Cs2NaMnF6 (Fm-3m): theory against experiment

Lattice constant a. Measurements give 8.762 Å (cubic elpasolite, high-pressure form). Calculations give 8.863 Å with PBE and 8.669 Å with PBEsol.